[RPBE] TmPt(210) surface (space group Pnma, No. 62), slab: large: RPBE-calculated hydrogen adsorption energy ΔE_H* = -0.32 eV, RPBE Ead(CO) = -0.751 eV, difference in adsorption energy (H minus CO) calculated with the RPBE functional = 0.43 eV
[RPBE] NiCrO4(011) surface (space group Cmcm, No. 63) (remark: relaxed again to a volume 9% larger than its try's): RPBE-calculated hydrogen adsorption energy ΔE_H* = -0.72 eV, RPBE-calculated sulfur adsorption energy ΔE_S* = 0.84 eV, difference in energy of adsorption (H minus S) at the GGA-RPBE level = -1.56 eV
[RPBE] Cu4Ge(121) surface (space group I4/m, No. 87): RPBE-calculated hydrogen adsorption energy ΔE_H* = -0.18 eV
[RPBE] WCoB(210) surface (space group Pnma, No. 62): RPBE-calculated hydrogen adsorption energy ΔE_H* = -0.72 eV, RPBE-calculated nitrogen adsorption energy ΔE_N* = -1.04 eV, difference in energy of adsorption (H minus N) at the GGA-RPBE level = 0.32 eV
[RPBE] MgCu8(301) surface (space group I4/mmm, No. 139) (remark: relaxed again to a volume 9% larger than its try's): RPBE-calculated hydrogen adsorption energy ΔE_H* = -0.10 eV, RPBE-calculated sulfur adsorption energy ΔE_S* = -1.21 eV, difference in energy of adsorption (H minus S) at the GGA-RPBE level = 1.11 eV
[RPBE] Zr2CN (space group R-3m), (01-18) surface: RPBE-calculated hydrogen adsorption energy ΔE_H* = -0.12 eV, RPBE Ead(OH) = -1.10 eV, difference in adsorption energy (H minus OH) calculated with the RPBE functional = 0.98 eV
[RPBE] orthorhombic PtSi (space group Pnma), (011) surface: RPBE-calculated hydrogen adsorption energy ΔE_H* = -0.607 eV, RPBE Ead(CO) = -0.40 eV, difference in adsorption energy (H minus CO) calculated with the RPBE functional = -0.21 eV
[RPBE] Zr4Co7Ge6(111) surface (space group Im-3m, No. 229): RPBE-calculated hydrogen adsorption energy ΔE_H* = -0.71 eV
[RPBE] Bi4TeS5(30-1) surface (space group P21/m, No. 11): RPBE-calculated hydrogen adsorption energy ΔE_H* = 0.51 eV
[RPBE] TiCrC2(10-14) surface (space group R-3m, No. 166), slab: large: RPBE-calculated hydrogen adsorption energy ΔE_H* = -0.22 eV
[RPBE] Mg2CoIr5B2 (space group P4/mbm), (110) surface: RPBE-calculated hydrogen adsorption energy ΔE_H* = -0.80 eV, RPBE-calculated sulfur adsorption energy ΔE_S* = -2.209 eV, difference in energy of adsorption (H minus S) at the GGA-RPBE level = 1.41 eV
[RPBE] FeWN2(10-13) surface (space group P63/mmc, No. 194): RPBE-calculated hydrogen adsorption energy ΔE_H* = -0.99 eV
[RPBE] TmCoC2 (space group Amm2), (100) surface: RPBE-calculated hydrogen adsorption energy ΔE_H* = -0.60 eV, RPBE Ead(NH2) = -1.49 eV, difference in adsorption energy (H minus NH2) calculated with the RPBE functional = 0.89 eV
[RPBE] Zr2ZnN (space group Cmcm), (150) surface: RPBE-calculated hydrogen adsorption energy ΔE_H* = -0.63 eV, RPBE Ead(OH) = -1.554 eV, difference in adsorption energy (H minus OH) calculated with the RPBE functional = 0.93 eV
[RPBE] In4Sb3Se (space group I-42m), (102) surface (remark: relaxed again to a volume 10% larger than its try's): RPBE-calculated hydrogen adsorption energy ΔE_H* = 0.30 eV
[RPBE] CaAu11Al(110) surface (space group C2/m, No. 12): RPBE-calculated hydrogen adsorption energy ΔE_H* = -0.05 eV, RPBE-calculated chlorine adsorption energy ΔE_Cl* = -0.97 eV, difference in energy of adsorption (H minus Cl) at the GGA-RPBE level = 0.91 eV